First-principles data

* VMo2Si (space group P42/mmc): DFT (r2SCAN) mean Bader charge (V) 0.73 e, mean Bader charge (Mo) 0.05 e, mean Bader charge (Si) -0.83 e
* La6RhGe2 (space group P-62m): DFT (r2SCAN) mean Bader charge (La) 0.98 e, mean Bader charge (Rh) -2.06 e, mean Bader charge (Ge) -1.90 e
* Rb2Hg3Br8 (space group C2/m): r²SCAN+rVV10 mean Bader charge (Rb) 0.86 e, mean Bader charge (Hg) 0.72 e, mean Bader charge (Br) -0.48 e
* C5H6Cl2GaN (space group P-1): r²SCAN+rVV10 mean Bader charge (N) -1.40 e, mean Bader charge (H) 0.04 e, mean Bader charge (Ga) 1.50 e, mean Bader charge (C) 0.19 e, mean Bader charge (Cl) -0.65 e
* La2YFeBi (space group P4/mmm): r²SCAN+rVV10 mean Bader charge (La) 0.85 e, mean Bader charge (Y) 1.50 e, mean Bader charge (Fe) -1.44 e, mean Bader charge (Bi) -1.76 e
* Fr2RaI4 (space group C2/m): r²SCAN+rVV10 mean Bader charge (Fr) 0.83 e, mean Bader charge (Ra) 1.54 e, mean Bader charge (I) -0.80 e
* Li2AgMnCl6 (space group P1): r²SCAN+U mean Bader charge (Li) 0.92 e, mean Bader charge (Ag) 0.80 e, mean Bader charge (Mn) 1.52 e, mean Bader charge (Cl) -0.69 e
* K2CaAs2O7 (space group P21/c): DFT (r2SCAN) mean Bader charge (K) 0.87 e, mean Bader charge (Ca) 1.66 e, mean Bader charge (As) 2.78 e, mean Bader charge (O) -1.28 e
* MnFe3 (space group P63/mmc): DFT (r2SCAN) mean Bader charge (Mn) 0.43 e, mean Bader charge (Fe) -0.14 e
* C4H12GaNO (space group P21/c): r²SCAN+rVV10 mean Bader charge (N) -0.66 e, mean Bader charge (H) 0.03 e, mean Bader charge (Ga) 1.50 e, mean Bader charge (C) -0.08 e, mean Bader charge (O) -0.83 e
* WMoS4 (space group P-3m1): r²SCAN+rVV10 mean Bader charge (W) 1.45 e, mean Bader charge (Mo) 1.31 e, mean Bader charge (S) -0.69 e
* Pd17Se15 (space group Pm-3m): DFT (r2SCAN) mean Bader charge (Pd) 0.18 e, mean Bader charge (Se) -0.20 e
* Ta5Nb6W (space group Immm): DFT (r2SCAN) mean Bader charge (Ta) -0.06 e, mean Bader charge (Nb) 0.21 e, mean Bader charge (W) -0.94 e
* YFeRu (space group Imma): DFT (r2SCAN) mean Bader charge (Y) 1.52 e, mean Bader charge (Fe) -0.27 e, mean Bader charge (Ru) -1.25 e
* La2MnGe3 (space group Fmmm): DFT (r2SCAN) mean Bader charge (La) 1.45 e, mean Bader charge (Mn) 0.07 e, mean Bader charge (Ge) -0.99 e
* C5H6ClN3 (space group P21/c): r²SCAN+rVV10 mean Bader charge (C) 0.67 e, mean Bader charge (H) 0.14 e, mean Bader charge (N) -1.31 e, mean Bader charge (Cl) -0.25 e
* Cs2Zn3SiAs4 (space group C222): r²SCAN+rVV10 mean Bader charge (Cs) 0.75 e, mean Bader charge (Zn) 0.55 e, mean Bader charge (Si) 0.99 e, mean Bader charge (As) -1.04 e
* Ti2V3Mo4 (space group P-3m1): DFT (r2SCAN) mean Bader charge (Ti) 1.09 e, mean Bader charge (V) 0.47 e, mean Bader charge (Mo) -0.90 e
* ScCo4Sn6 (space group I-42m): DFT (r2SCAN) mean Bader charge (Sc) 1.54 e, mean Bader charge (Co) -0.53 e, mean Bader charge (Sn) 0.10 e
* BaPd3P2 (space group C2/m): DFT (r2SCAN) mean Bader charge (Ba) 1.26 e, mean Bader charge (Pd) -0.14 e, mean Bader charge (P) -0.42 e
* YCr4Fe8 (space group I4/mmm): DFT (r2SCAN) mean Bader charge (Y) 1.67 e, mean Bader charge (Cr) 0.31 e, mean Bader charge (Fe) -0.36 e
* TiRh2Pt5 (space group Pbam): DFT (r2SCAN) mean Bader charge (Ti) 1.66 e, mean Bader charge (Rh) 0.00 e, mean Bader charge (Pt) -0.33 e
* Ag3Au12Zn (space group P4/mmm): DFT (r2SCAN) mean Bader charge (Ag) 0.29 e, mean Bader charge (Au) -0.13 e, mean Bader charge (Zn) 0.72 e
* CsLaCuCl5 (space group C2/c): r²SCAN+rVV10 mean Bader charge (Cs) 0.88 e, mean Bader charge (La) 2.10 e, mean Bader charge (Cu) 0.68 e, mean Bader charge (Cl) -0.73 e
* Rb2KVF6 (space group C2/m): r²SCAN+U mean Bader charge (Rb) 0.91 e, mean Bader charge (K) 0.89 e, mean Bader charge (V) 2.11 e, mean Bader charge (F) -0.80 e
* RhZn2In (space group I-4m2): DFT (r2SCAN) mean Bader charge (Rh) -0.75 e, mean Bader charge (Zn) 0.21 e, mean Bader charge (In) 0.34 e
* C15H17FeI2N2O3 (space group P-1): r²SCAN+rVV10 mean Bader charge (N) -1.25 e, mean Bader charge (H) 0.07 e, mean Bader charge (Fe) 1.83 e, mean Bader charge (C) 0.20 e, mean Bader charge (O) -1.20 e, mean Bader charge (I) 0.09 e
* LuPaO4 (space group P4/mmm): DFT (r2SCAN) mean Bader charge (Lu) 2.26 e, mean Bader charge (Pa) 2.98 e, mean Bader charge (O) -1.31 e
* C6H4N2S2 (space group P212121): r²SCAN+rVV10 mean Bader charge (C) 0.24 e, mean Bader charge (H) 0.13 e, mean Bader charge (N) -1.27 e, mean Bader charge (S) 0.29 e
* Y2Pd12Ga7 (space group P-3): DFT (r2SCAN) mean Bader charge (Y) 1.81 e, mean Bader charge (Pd) -0.53 e, mean Bader charge (Ga) 0.40 e
* Cs3RbAu2As2 (space group Pm): r²SCAN+rVV10 mean Bader charge (Cs) 0.71 e, mean Bader charge (Rb) 0.75 e, mean Bader charge (Au) -0.55 e, mean Bader charge (As) -0.89 e
* LiPbScO4 (space group Imma): DFT (r2SCAN) mean Bader charge (Li) 0.92 e, mean Bader charge (Pb) 2.07 e, mean Bader charge (Sc) 2.10 e, mean Bader charge (O) -1.27 e